Calculated properties

tetragonal TiAl in P4/mmm, tetragonal, L1_0, shear on (111) along [11-2] with the remaining stress components relaxed to zero by DFT (r2SCAN) (remark: run without spin, though a magnetic state lies lower at the highest stress) -> Ti–Ti distance for the most elongated Ti–Ti neighbor pair under 0% shear strain 2.811 Å, Ti–Ti distance for the most elongated Ti–Ti neighbor pair under 1.4% shear strain 2.829 Å, Ti–Ti distance for the most elongated Ti–Ti neighbor pair under 3.5% shear strain 2.856 Å, Ti–Ti distance for the most elongated Ti–Ti neighbor pair under 7% shear strain 2.901 Å, Ti–Ti distance for the most elongated Ti–Ti neighbor pair under 10.5% shear strain 2.948 Å